crystal, symmetry, system, theory, remark, result
Nb11Ta, -, "(001)-oriented film, thickness of about 15 Å, with substitution of the outermost Nb by W", vdW-DF3-opt1, -, E_vac − EF 4.3 eV
BaH2I2O7, C2/c, -, r²SCAN, -, calculated max. energy gap near EF 4.249 eV; calculated E_gap (HOMO-LUMO) 4.249 eV
Ga2SrB2O7, R32, "Ge(Ga) defect, 12.5% Ge-doped", DD-r2SCANH, -, calculated max. energy gap near EF 4.528 eV; calculated E_gap (HOMO-LUMO) 3.053 eV; total magnetization of the cell 1 μB; largest on-site spin moment 0.286 μB
ordered Ta1.5Nb0.5Mn, -, "(110)-oriented film, ~9 Å thick ({110} of the parent cubic lattice), outermost Mn replaced by Co", r²SCAN, -, E_vac − EF 4.4 eV
Cu3Ti(100) surface, Pmmn, slab thickness = 8.5 Å, HSE06, -, E_vac − EF 4.6 eV
L12 Rh3Ta, -, "Mg(Ta) defect, 1 out of 8", MACE-MPA-0 (machine-learned potential), -, substitution energy E_sub 1.4 eV
Y2OS2, P21/c, "(001) surface, 13.4 Å film", HSE03, -, "calculated direct gap Eg,dir 3.416 eV"
ordered Hf0.5Zr0.5SnS4, I-4m2, -, r2SCAN+D3(BJ)-ATM, doubtful, conduction-band effective mass 0.18 mₑ
Ga2CuPdBa(110) surface, P4/nmm, slab thickness = 10.9 Å, r2SCAN+SOC, -, E_surf 0.9 J/m2
OsMgO4, -, "(010)-oriented film, t_film ≈ 13 Å, surface ∥ parent {110}_tet, S replacing the outermost O", PBEsol, -, DOS within ~0.2 eV of EF 0.444 states/eV per atom; spin polarisation of the electronic states near the Fermi level 24.88 %
ordered K0.75Rb0.25LiTe, I4mm, -, optB88-vdW, doubtful, harmonic mean of the directional hole effective masses 0.552 mₑ
InGaSb2Se2Te4, Pm, -, r2SCAN+D3(BJ), -, formation energy from the elements -0.3 eV atom⁻¹
LaZrSi, P4/nmm, "(100) surface, 4.3 Å film", r²SCAN, -, average nearest-neighbour interatomic distance 2.811 Å; film thickness (nucleus to nucleus) 2.491 Å; shortest interatomic distance 2.733 Å
La3Cu2Sn2, Immm, "(100) surface, 10.9 Å film", r2SCAN+D3(BJ)-ATM, -, E_vac − EF 3.5 eV
AlOCl, -, "neutral O vacancy in a sheet, 24-atom cell", PBEsol, -, ionization potential 7.8 eV
In2Rh(111) surface, Fm-3m, slab thickness = 7.2 Å, HSE06, -, E_vac − EF 4.1 eV
NiPtFe2, R-3m, -, PBEsol+DMFT, -, highest long-lived on-site d-electron moment in the paramagnetic (PM) phase 2.339 μB; largest unscreened (instantaneous) d-shell local moment 2.649 μB
ordered Sn0.5Ge0.5Te, Pm, "neutral v(Te) defect (site 4 of 4), 32-site supercell, all Δμ = 0 relative to the elemental phases", r²SCAN, doubtful, formation energy 2.1 eV
Ca2Au3InAl4, P-4m2, "neutral N interstitial, 30-atom cell, from the pure elements", PBEsol, -, formation energy -0.4 eV
W3S4Te2, Cm, -, LC-ωPBE, -, calculated max. energy gap near EF 5.155 eV; calculated E_gap (HOMO-LUMO) 5.155 eV
InAu5Sb2, P21/m, "Pb substituting for In, 1 in 4", PBEsol, -, DOS within ~0.4 eV of EF 0.362 states/eV per atom
Sn2Pd4La(100) surface, P42/mnm, slab thickness = 4.0 Å, r²SCAN, -, DOS within ~0.2 eV of EF 0.719 states/eV per atom
Sn2O3, -, "Sb(Sn) defect (6-fold site) in a sheet, 1 out of 12", HSEsol, doubtful, electron affinity χ 3.7 eV
Ir3CoCr4C2, Cm, -, SevenNet-l3i5 (machine-learned potential), -, volume per atom 11 Å³ per atom
Ga8Co2Mn, Cmmm, -, HSE06, -, calculated band gap 0.0 eV
Y6In2NO, Fm-3m, "S substituting for N, 14.3% S", r²SCAN, -, cell parameter a 9.627 Å; average nearest-neighbor distance at the 6-coordinate dopant site 2.542 Å; atomic volume change ΔΩ/Ω0 1.497 %
PtRu(10-11) surface, R-3m, slab thickness = 4.7 Å, r²SCAN, -, E_surf 2.3 J/m2
ScSeS, C2/m, "neutral Sc(Se) defect, 36-site supercell, all Δμ = 0 relative to the elemental phases", PET-OMat-S+D3(BJ) (machine-learned potential), -, formation energy -0.9 eV
CuAgHf2, P4mm, -, MACE-MPA-0 (machine-learned potential), without LO-TO splitting, top zone-centre optical mode 148 cm-1
MnLaSbO6(11-20) surface, P312, slab thickness = 7.7 Å, PBEsol, -, largest on-site spin moment 2.488 μB
ordered CdSe0.875Te0.125, Pm, "neutral Se(i) defect, 32-site supercell, all Δμ = 0 relative to the elemental phases", r²SCAN, -, formation energy 1.4 eV
FeLiCl4(100) surface, I-4, slab thickness = 5.6 Å, HSE06, -, calculated band gap 3.8 eV